{"formula": "Zr3B4C", "sg": "R-3m", "xc": "a learned potential, Reuss's bound at 300 K, on a structure that the potential relaxed and DFT didn't", "Reuss bulk modulus at 300 K from a machine-learning interatomic potential [GPa]": 237.9}
{"formula": "Ca2Pt2In", "sg": "P4/mbm", "xc": "PET-OMAD, Reuss's bound at 300 K (on a structure that the potential relaxed and DFT didn't)", "Reuss bulk modulus at 300 K from a machine-learning interatomic potential [GPa]": 57}
{"formula": "half-Heusler ZrPtSn", "xc": "PET-OMAD, Reuss's bound at 300 K (on a structure that the potential relaxed and DFT didn't)", "Reuss bulk modulus at 300 K from a machine-learning interatomic potential [GPa]": 132}
{"formula": "Au₄Hg₃", "sg": "R3̄m, #166", "xc": "PET-OMAD, Reuss's bound at 300 K (on a structure that the potential relaxed and DFT didn't)", "Reuss bulk modulus at 300 K from a machine-learning interatomic potential [GPa]": 92}
{"formula": "Eu₃MgSi₂O₈", "sg": "C2/c, #15", "xc": "a learned potential, Reuss's bound at 300 K, on a structure that the potential relaxed and DFT didn't", "Reuss bulk modulus at 300 K from a machine-learning interatomic potential [GPa]": 108.2}
{"formula": "Y₃Zn₆Ga₅", "sg": "Immm, #71", "xc": "a learned potential, Reuss's bound at 300 K, on a structure that the potential relaxed and DFT didn't", "Reuss bulk modulus at 300 K from a machine-learning interatomic potential [GPa]": 75.5}
{"formula": "Pd3Tl2Se2", "sg": "R-3m", "xc": "PET-OMAD, Reuss's bound at 300 K (on a structure that the potential relaxed and DFT didn't)", "Reuss bulk modulus at 300 K from a machine-learning interatomic potential [GPa]": 60}
{"formula": "Zr₅Bi₃As", "sg": "P6₃/mcm, #193", "xc": "a learned potential, Reuss's bound at 300 K, on a structure that the potential relaxed and DFT didn't", "Reuss bulk modulus at 300 K from a machine-learning interatomic potential [GPa]": 101.9}
{"formula": "MgZr", "sg": "Pm-3m", "xc": "PET-OMAD, Reuss's bound at 300 K, on a structure that the potential relaxed and DFT didn't", "Reuss bulk modulus at 300 K from a machine-learning interatomic potential [GPa]": 65.7}
{"formula": "Ni₃MnO₄", "sg": "R3̄m, #166", "xc": "PET-OMat, Reuss's bound at 300 K (on a structure that the potential relaxed and DFT didn't)", "Reuss bulk modulus at 300 K from a machine-learning interatomic potential [GPa]": 166}
{"formula": "rock-salt NbC", "xc": "PET-OMAD, Reuss's bound at 300 K, on a structure that the potential relaxed and DFT didn't", "Reuss bulk modulus at 300 K from a machine-learning interatomic potential [GPa]": 261.7, "experimental value": "bulk modulus 300 GPa (ultrasonic)"}
{"formula": "ErGa₃", "sg": "Pm3̄m, #221", "xc": "a learned potential, Reuss's bound at 300 K, on a structure that the potential relaxed and DFT didn't", "Reuss bulk modulus at 300 K from a machine-learning interatomic potential [GPa]": 71.1}
{"formula": "Ca₂Y₂Sb₃", "sg": "I2₁3, #199", "xc": "a learned potential, Reuss's bound at 300 K, on a structure that the potential relaxed and DFT didn't", "Reuss bulk modulus at 300 K from a machine-learning interatomic potential [GPa]": 56.4}
{"formula": "MgNi₂RuB₂", "sg": "P6₂22, #180", "xc": "a learned potential, Reuss's bound at 300 K, on a structure that the potential relaxed and DFT didn't", "Reuss bulk modulus at 300 K from a machine-learning interatomic potential [GPa]": 186.8}
{"formula": "La5Ru3Al2", "sg": "I213", "xc": "a learned potential, Reuss's bound at 300 K, on a structure that the potential relaxed and DFT didn't", "Reuss bulk modulus at 300 K from a machine-learning interatomic potential [GPa]": 73.1}
{"formula": "Mg2Pd5Hg2Cd", "sg": "P4/mmm", "xc": "a learned potential, Reuss's bound at 300 K, on a structure that the potential relaxed and DFT didn't", "Reuss bulk modulus at 300 K from a machine-learning interatomic potential [GPa]": 117.3}